First-principles data

According to r2SCAN+rVV10, a surface Zr atom (bonded to 6 O, and to Cl of the adsorbate; 1.5 Å below the adsorbate-free surface's top heavy atom) beside intact adsorbed MoO2Cl2 on hydroxylated m-ZrO2(-111) at a bridging OH coverage of 4.5 nm⁻² (coverage 0.75 per nm²) (remark: a bond of the surface opens) has a d_min(Zr–O) of 2.03 Å, a d_max(Zr–O) of 2.34 Å and a Zr–Cl bond length to the adsorbate of 2.89 Å.
At the transition-state theory on optB88-vdW//r2SCAN+rVV10 level, triisobutylaluminium adsorbed on clean Ru(0001) (1.57 nm² cell) (remark: not checked against measurements) shows an activation energy of non-dissociative desorption at 250 °C (Arrhenius) of 2.67 eV, a log10 of the rate constant for non-dissociative desorption in s⁻¹ at 150 °C of -11.6, a log10 of the rate constant for non-dissociative desorption in s⁻¹ at 250 °C of -5.5, a log10 of the rate constant for non-dissociative desorption in s⁻¹ at 350 °C of -1.4 and a log10 of the rate constant for non-dissociative desorption in s⁻¹ at 450 °C of 1.6.
According to r2SCAN, an ordered alloy with P substituting for 1 of 4 As atoms in GaAs in F-43m (neutral Ga4As3P cell of symmetry P-43m, in tension along [111], other stresses relaxed) has a lateral strain in the [1-10] direction at 15% elongation of -1.4 % and a lateral strain in the [1-10] direction at 17.5% elongation of -1.3 %.
At the r2SCAN+rVV10 level, a C atom (in C9H17N2O3Zr; bonded to H, 2 C and Zr; one of 5 alike) of the adsorbed product of the step O-Zr(C5H5)(NMe2)2* + O3 → O-Zr(C5H5)(NMe2)(NMeCH2-OOOH)* (earlier: ZrCp(NMe2)3 binds at O-H and loses NMe2 as HNMe2) on hydroxylated α-cristobalite SiO2(101) (single silanols, 4.9 OH/nm²) (coverage 0.61 per nm²) (remark: the product may have lower forms) shows a d(C–H) of 1.08 Å, a r(C-C) of 1.41 Å, a d(C–Zr) of 2.54 Å and a z − z(top heavy atom of the adsorbate-free surface) of 3.7 Å.
According to optB88-vdW//rev-vdW-DF2, the reaction BCl2* → BCl* + Cl* on Ni(111) (remark: not checked against measurements) has a ΔE_rxn (species adsorbed separately) of -0.93 eV.
According to ωB97M-V//ωB97X-D3(BJ), gaseous InFI (name: fluoroiodoindium) (remark: not checked against measurements) has a vertical ionization energy of 8.84 eV, an adiabatic ionization energy of 8.03 eV and an adiabatic electron affinity (EA_a) of 3.24 eV.
At the r2SCAN level, CuSe2 in Pnnm (r2SCAN structure, axes c < a < b) shows a G/A (ballistic) across (001) of 0.525 ×10¹⁵ S/m², a G/A (ballistic) across (100) of 0.613 ×10¹⁵ S/m², a G/A (ballistic) across (010) of 0.456 ×10¹⁵ S/m², a G/A (ballistic) across (110) of 0.587 ×10¹⁵ S/m², a G/A (ballistic) across (101) of 0.555 ×10¹⁵ S/m² and a G/A (ballistic) across (011) of 0.532 ×10¹⁵ S/m².
At the r2SCAN on HSE06 geometries level, titanium replacing hafnium (Ti_{Hf}) in monoclinic HfO2 in P21/c (charge +1, spin 1/2, about C1 symmetry, nucleus: Hf with 7 O at 2.03 to 2.27 Å, 2.27 Å from the atom with the most spin) (remark: hardly checked against measurements for such a metal; the isotropic part lacks core polarization) shows an isotropic hyperfine coupling constant of ¹⁷⁷Hf of -12.4 MHz and a ¹⁷⁷Hf anisotropic hyperfine parameter b (A∥ = a + 2b) of -0.55 MHz.
At the r2SCAN+rVV10 level, O on S's site beside O on S's site in the same plane in free-standing monolayer 2H-MoS2 (remark: not checked against measurements) shows a binding energy E_b (neutral defects, isolated defects minus complex) of -0.03 eV.
At the scalar-relativistic r2SCAN level, a neutral Al atom interacting with a neutral La atom in vacuum (lowest electronic state found) shows an ε_HOMO(R = 0.25 Å) of -2.95 eV, an ε_HOMO(R = 0.3 Å) of -3.17 eV, an ε_HOMO(R = 0.35 Å) of -2.84 eV, an ε_HOMO(R = 0.4 Å) of -3.05 eV, an ε_HOMO(R = 0.45 Å) of -3.06 eV and an ε_HOMO(R = 0.5 Å) of -3.10 eV.
At the HSE06 on r2SCAN geometries level, a Ga atom (bonded to 4 O; 3.81 Å from the defect) at an O vacancy holding one H (charge +1; as H on metal; the missing O was bonded to 3 In and 1 Ga; nearest metals In at 1.9 Å, In at 2.2 Å, In at 2.6 Å, Ga at 2.7 Å and In at 3.8 Å) in amorphous In-Ga-Zn oxide (In:Ga:Zn = 3:2:1) (remark: such values missed their lab check; a learned potential made the glass) shows a nuclear quadrupole coupling constant C_Q of ⁷¹Ga of -24.7 MHz.
At the HSE06 ΔSCF on r2SCAN geometries level, the nearest metal to an H on metal at an O vacancy holding one H (charge -1; with two electrons trapped on metals) in amorphous multicomponent oxide with In, Ga and Zn cations in a mole ratio of 4:2:3 (remark: not checked against measurements; a learned potential made the glass; without the cell's charged background, about 0.2 eV higher per unit of positive charge; most sites may ionize in a larger cell; most sites are probably less stable than at charge +1) shows a mean Zn 2p core-level binding-energy shift over 5 Zn sites (relative to the Zn mean in the defect-free film) of -0.17 eV, a minimum Zn 2p core-level binding-energy shift over 5 Zn sites (relative to the Zn mean in the defect-free film) of -0.39 eV and a shift in Zn 2p core-electron binding energy (ΔCEBE) from the Zn average of the film without defects, maximum of 5 zinc sites of 0.20 eV.